Calculated properties

Q: What does HISS+SOC give for Ga₂Na₂OSe₃ (space group C2, No. 5)?
A: The calculated Eg is 3.2 eV.

Q: What does SCAN give for Ti₄Mg₂CN (space group P-3m1, No. 164)?
A: The calculated Eg is 0.0 eV.

When SnS (Pnma) is measured, the band gap is 1.1 eV.
Task: estimate the LAK result for alpha-stannous sulfide (space group Pnma, No. 62).
Answer: calculated Eg 1.3 eV

Task: estimate the HISS result for AlMoW₄ (space group P4/mmm, No. 123).
Answer: calculated Eg 0.0 eV

Q: What does HISS give for AgY₂O₂ (space group Fmmm, No. 69)?
A: The calculated Eg is 0.0 eV.

Q: What does DFT-LDA give for TiSiC2 (space group P63mc) (-1.5% biaxial strain in the (10-10) plane)?
A: The calculated Eg is 0.9 eV.

Task: estimate the PBEsol+DMFT result for Ru₂CO (space group I4₁/amd, No. 141).
Answer: calculated Eg 0.0 eV

Q: What does HSE give for antimonic sulfide (space group C2/c, No. 15)?
A: The calculated Eg is 0.9 eV.

Task: estimate the HSE12s result for Cd₃CoFe₂Rh₃Sc₃ (space group Imm2, No. 44) (remark: doubtful: it relaxed to a cell whose proportions differ from the given one's by over 8%).
Answer: calculated Eg 0.0 eV

Q: What does HSE give for AgAuCl₆ (space group P312, No. 149)?
A: The calculated Eg is 0.8 eV.

Task: estimate the HSE result for BiInRb₂ (space group Cmcm, No. 63).
Answer: calculated Eg 0.0 eV

Q: What does DFT-LDA give for ScK₂RbCl₆ (space group R-3, No. 148) (+1.5% uniaxial strain along [11-20])?
A: The calculated Eg is 4.0 eV.

Q: What does HSE12 give for Cu₂Pt₂Ba (space group I4/mmm, No. 139)?
A: The calculated Eg is 0.0 eV.

Q: What does GGA-PBEsol give for Tl3TeBr (space group C2/m) (+1.5% biaxial strain in the (100) plane)?
A: The calculated Eg is 0.3 eV.

Q: What does rVV10 give for PNO₂H₆ (space group C2/m, No. 12)?
A: The calculated Eg is 0.0 eV.

Task: estimate the DFT-LDA result for Ga₆Se₅S (space group P3m1, No. 156) (+2.4% uniaxial strain along [1-100], other dimensions held).
Answer: calculated Eg 0.6 eV

Q: What does RS-DDH give for CsKRb2Mg4As4 (space group I4mm)?
A: The calculated Eg is 2.0 eV.

Q: What does HSE give for ZrMoTi2Si4 (space group Pm)?
A: The calculated Eg is 0.0 eV.

Task: estimate the r²SCAN+rVV10 result for tetragonal manganese mononitride (-3% uniaxial strain along [110]).
Answer: calculated Eg 0.0 eV

Q: What does mBEEF give for Pd₃V (space group Fmmm, No. 69)?
A: The calculated Eg is 0.0 eV.

Task: estimate the optB88-vdW result for tetragonal barium lead oxide (+2% biaxial strain in the (100) plane, other dimensions held) (remark: doubtful: the gap is so narrow that the bands may be crossed or inverted).
Answer: calculated Eg 0.1 eV

Task: estimate the HSE result for MoMgSrBaO₆ (space group F-43m, No. 216) (at 10 GPa).
Answer: calculated Eg 3.5 eV

Task: estimate the HSE result for In₂Cd₃O₆ (space group R3m, No. 160).
Answer: calculated Eg 1.4 eV

Task: estimate the r²SCAN result for strontium triarsenide (space group C2/m, No. 12) (on the lattice of BaAs3).
Answer: calculated Eg 0.0 eV